crystal  space group  case  functional  result
CaH4P2O8  P-1  -  r2SCAN  calculated minimum direct band gap 6.65 eV
zircon erbium orthovanadate  -  mobile electrons  r²SCAN + spin-orbit coupling  Seebeck coefficient S at T = 900 K and doping concentration 1e+18 cm⁻³ -663 μV/K; Seebeck coefficient S at T = 900 K and doping concentration 1e+19 cm⁻³ -465 μV/K; Seebeck coefficient S at T = 900 K and doping concentration 1e+20 cm⁻³ -271 μV/K; Seebeck coefficient S at T = 900 K and doping concentration 1e+21 cm⁻³ -105 μV/K
Zn$_{2}$FeCr$_{3}$O$_{8}$  R$\bar{3}$m  -  HSE06  high-frequency dielectric constant 4.47; refractive index n 2.11; double refraction 0.014; normal-incidence reflectance below the band gap 0.128; α$_{e}$ 18.7 Å³ per formula unit
Mg$_{2}$FeTaO$_{6}$  R3  temperature: 300 K  r²SCAN+U  lattice component of thermal conductivity (κ$_{l}$) 7.8 W/(m·K); lattice contribution to thermal conductivity in the isotopically pure limit 7.8 W/(m·K); phonon thermal conductivity κ$_{ph}$ in grains of size 100 nm 4.3 W/(m·K); phonon thermal diffusivity 2.6 mm²/s; volumetric heat capacity at constant volume 2.93 MJ/(m³ K); mode-heat-capacity-weighted average anharmonic linewidth as a percentage of frequency 1.7